First-principles data

ωB97X-D3(BJ) predicts that gaseous SiEtF2 (name: ethyldifluorosilicon) has a zero-point energy correction of 1.950 eV. CCSD(T)//ωB97X-D3(BJ) predicts that the gas-phase dissociative ionization e⁻ + SnH2(vinyl) → SnH(vinyl) + H⁺ + 2 e⁻ (remark: not checked against measurements) has a thermodynamic threshold energy at 0 K of 15.51 eV. RPBE//rev-vdW-DF2 predicts that dissociation of adsorbed SiOCH3 into adsorbed CH3O and an adsorbed Si atom on Si-terminated TaSi2(10-12) (remark: not checked against measurements) has a reaction energy at infinite separation of the adsorbed species of 0.00 eV. r²SCAN predicts that a complex of a Ta substitutional on Hf and a N substitutional on O in monoclinic hafnium zirconate [Pc] (polar orthorhombic phase, Hf and Zr in alternate (001) planes, charge 0, at a 4-fold site of O, C1 symmetry, atom: the defect's N, with 1 Ta, 2 Zr, 1 Hf and 4 O as neighbours) has an Einstein wavenumber ν̃_E in the stiffest direction with the remaining atoms held fixed of 703 cm^-1, a middle principal Einstein frequency of the atom with the rest of the lattice held fixed of 612 cm^-1 and a lowest vibrational wavenumber from the single-atom partial Hessian (all other atoms frozen) of 517 cm^-1. TASK on r2SCAN geometries gives the P6₃mc phase of GaN with 2.08% of its gallium atoms replaced by tin (9.2×10²⁰ cm⁻³) (periodic neutral impurities, r2SCAN lattice of the undoped host, spin-orbit coupling neglected) (remark: not checked against measurements) a Fermi level relative to the conduction band minimum in the rigid-band model of the undoped host with the same number of electrons of 1.155 eV and a Fermi-level density of states N(EF) for the same number of electrons in rigid host bands of 1.6e+21 per eV per cm³. r2SCAN+rVV10 on r2SCAN geometries gives an extra Al atom in organosilicate glass (SiCOH), CH2 bridge fraction 25% (in charge state +2, EF = (E_VBM + E_CBM)/2, averaged over the most favourable site per cell) (remark: not checked against measurements; the glass is a bond-switching model) a solution energy with respect to elemental bulk Al of 3.99 eV and a solution energy referenced to the isolated Al atom of 0.25 eV. r2SCAN ΔSCF on r2SCAN+rVV10 geometries predicts that a C atom (bonded to H, N and C, and to W of the surface; one of 2 alike) of intact adsorbed imidazole on W(110) (clean surface) (0.88 nm⁻² coverage) (remark: not checked against measurements) has a core-level C 1s binding-energy shift (relative to C bonded to H, C and N in gaseous imidazole, 1.37 and 1.37 Å from its heavy neighbours, after adding the adsorbate-free surface's work function) of -1.26 eV, an initial-state part of the C 1s shift (relative to C bonded to H, C and N in gaseous imidazole, 1.37 and 1.37 Å from its heavy neighbours, after adding the adsorbate-free surface's work function) of 2.11 eV and a final-state (screening) part of the C 1s shift (relative to C bonded to H, C and N in gaseous imidazole, 1.37 and 1.37 Å from its heavy neighbours, after adding the adsorbate-free surface's work function) of -3.37 eV. r²SCAN gives a Zn atom (with a share of the trapped electrons; neighbours O at 1.96, 2.00 and 2.15 Å; nearest metal Zn at 2.60 Å; 1.76 Å from the defect) at an O vacancy holding one H (charge -1; as H on metal; the missing O was bonded to 1 In and 3 Zn; nearest metals Zn at 1.5 Å, Zn at 1.8 Å, In at 2.0 Å, Zn at 2.5 Å and Zn at 3.1 Å) in amorphous In-Zn oxide (In:Zn = 1:3) (remark: not checked against measurements; a learned potential made the glass; it may ionize in a larger cell; metals trap two of the electrons, and in HSE06 such forms are almost never as stable as charge +1; without the cell's charged background, about 0.2 eV higher per unit of positive charge; with the core hole its sign may differ) an initial-state ΔBE(Zn 1s) vs. the Zn mean in the defect-free film of 1.07 eV and an initial-state zinc 1s core-electron binding energy minus that of the same atom without the defect of 0.78 eV. a collision-limit estimate on ωB97M(2)//PBE0-D3(BJ) gives the gas-phase reaction SiI3 → SiI2 + I (remark: not checked against measurements) a log10(k∞,max/s⁻¹) at 200 °C of 0.4, a log10(k∞,max/s⁻¹) at 300 °C of 3.2 and a log10(k∞,max/s⁻¹) at 400 °C of 5.2. r2SCAN+rVV10//rev-vdW-DF2 gives an adlayer of N(CH3)2 on Al/Ir-terminated IrAl(110) (1.02 nm² cell) (remark: not checked against measurements; the surface itself rearranges; a forced packing, past saturation) an adlayer energy of formation normalized per adsorbate, 6.8 adsorbates per nm², reference gases CH4, NH3 and H2 of 2.67 eV and an adlayer energy of formation normalized per adsorbate, 7.8 adsorbates per nm², reference gases CH4, NH3 and H2 of 3.30 eV. HSE gives interstitial Cl in rhombohedral BaTiO3 [R3m] (remark: a lower state may be missing; the guest may have taken a host atom's site; the host's gap is unsure; this method missed its lab check) a trap level Et − Ev (−1/+1) of 2.82 eV and a trap depth Ec − Et (−1/+1) of 1.47 eV. ωB97M-V//ωB97X-D3(BJ) predicts that the gas-phase dissociation InMe(SH)⁺ → In(SH)⁺ + CH3 (remark: not checked against measurements) has a reaction energy for dissociation at 0 K of 2.87 eV. RPBE + transition-state theory with a kT/h prefactor gives an O vacancy near the interface of amorphous Al2O3 on amorphous InGaZn4O7 (0.2 Å into the amorphous Al2O3 from interface 1, total charge 0, reaction: the O vacancy + H2 → 2 H on its cations) (remark: one path at one site in one model; not checked against measurements) a log10 of the zero-point-energy-corrected forward reaction frequency in Hz (s⁻¹) at 125 °C of 2.6, a log10 of the zero-point-energy-corrected forward reaction frequency in Hz (s⁻¹) at 400 °C of 7.1, a zero-point-corrected log10 of the reverse reaction rate in s⁻¹ at 125 °C of -0.8 and a zero-point-corrected log10 of the reverse reaction rate in s⁻¹ at 400 °C of 5.0. transition-state theory on r2SCAN+rVV10 predicts that bis(ethylcyclopentadienyl)ruthenium adsorbed on a full inhibitor layer of 3-hexyne (bound by hexyne → C6H9* + ½ H2; 2.8 per nm²) on pristine TiN(100) (cell footprint 1.78 nm², gas pressure set to 10 Pa) (remark: not checked against measurements; its electronic state is in doubt; with estimated vibrations) has a lg θeq for molecular adsorption at 250 °C, with no reactions considered of -7.9. HSE predicts that C on O's site next to C on O's site in β-Ga2O3 [C2/m] (charge -1, spin 1/2, on the O site with 3 Ga at a mean 1.87 Å and the O site with 3 Ga at a mean 1.87 Å, about C2h symmetry, nucleus: O with 3 Ga at 1.83 to 1.95 Å, 3.13 Å from the atom with the most spin, mean of 4 alike) has a ¹⁷O HFC principal value Aii (lowest in magnitude) of -9.53 MHz, a ¹⁷O HFC principal value Aii (second largest in magnitude) of -9.63 MHz, a largest-magnitude principal value of the ¹⁷O hyperfine tensor of -19.1 MHz and a core correction A1c to the ¹⁷O Fermi-contact hyperfine coupling of 2.34 MHz. GGA-PBEsol gives Ca-Hf co-doped wurtzite GaN with 16.7% Ca and 16.7% Hf on the cation sites (single-domain (0001) epitaxial film, +2% biaxial strain, alloy modeled by one Ga32Ca8Hf8N48 SQS) (remark: the same calculation in r2SCAN+rVV10 missed its lab check) a clamped-film piezoelectric coefficient d33,f along the film normal of 10.81 pm/V. B3LYP-D4/C-PCM with no outer waters gives aqueous [Al(HO2)2(H2O)4]⁺ (octahedral, singlet, ligand bound by 2 O, protonated at O ×2; ligand, in any protonation state: peroxide) an O–H bond length for the most positively charged H of 0.972 Å, a zero-point energy (ZPE) of 357.4 kJ/mol and an Al coordination number of 6. r2SCAN+rVV10//rev-vdW-DF2 predicts that SiH adsorbed on the Ru (10-11) facet (remark: the same calculation in rev-vdW-DF2 missed its lab check) has a ΔEf [SiH4(g)/H2(g) reference] of -2.60 eV. RPBE gives an Ag cluster with 5 atoms on θ-TaN(0001), the next N sites being fully occupied by NH (most stable structure located, not reacted with the substrate) (remark: the same calculation in r2SCAN+rVV10 missed its lab check; a larger cell may hold a lower, longer shape; an idealized termination) an energy per atom to break the cluster up completely into isolated adatoms on the surface of 0.92 eV, an energy required to detach a single atom from the cluster onto the bare surface as an isolated adatom of 1.25 eV, a formation energy per atom relative to the bulk metal of 0.92 eV, an energy released per atom on forming the adsorbed cluster from free gas-phase atoms (positive if exothermic) of 1.10 eV and an energy to split into supported clusters of 3 and 2 atoms of 1.21 eV. scalar-relativistic CCSD(T) predicts that a free pair of neutral tin and rhenium atoms (lowest electronic state found, relative to the separated-atom limit) (remark: not checked against measurements) has a potential energy of interaction with the atoms 1 Å apart of 291.6 eV. r2SCAN-D4//ωB97X-D3(BJ) predicts that the gas-phase addition Nb((CH3)3CN)(N(CH3)2)3 + SiH4 → NbH(SiH3NC(CH3)3)(N(CH3)2)3 (remark: not checked against measurements) has a heat of reaction ΔH at 298 K of -4.7 kJ/mol. LAK on r2SCAN geometries gives a Ga atom (neighbours O at 1.84, 1.85, 1.89 and 1.97 Å; nearest metal In at 3.15 Å; 7.52 Å from the defect) at an O vacancy (charge +1; the missing O was bonded to 1 In, 1 Ga and 1 Zn; nearest metals Zn at 2.1 Å, In at 2.4 Å, Ga at 2.4 Å, Ga at 2.6 Å and Zn at 3.2 Å) in amorphous 3:2:1 indium-gallium-zinc oxide (remark: a learned potential made the glass; this form is never the stable one in HSE06) a s-projected atomic spin population (PAW sphere) of 0.003 electrons, a p-projected spin density integrated over the atomic PAW sphere of 0.005 electrons and a d-orbital spin population in the atom's PAW sphere of 0.001 electrons. RPBE//rev-vdW-DF2 gives the MoO2Br2* + SiH3* → MoO2Br* + SiH3Br* step on the (112) surface of tetragonal MoSi2 with Si termination (remark: this method puts whole depositions too far uphill; the surface itself rearranges) a reaction energy at infinite separation of the adsorbed species of -0.10 eV. HSE06 on r2SCAN geometries predicts that an O atom (bonded to 3 In and 1 Zn; 2.74 Å from the defect) at an O vacancy (charge 0; the missing O was bonded to 2 In and 1 Zn; nearest metals In at 1.7 Å, Zn at 1.7 Å, In at 1.8 Å, Zn at 3.4 Å and Zn at 3.5 Å) in amorphous In-Zn oxide (In:Zn = 1:1) (remark: such values missed their lab check; a learned potential made the glass) has a ¹⁷O quadrupolar coupling constant C_Q of 4.69 MHz.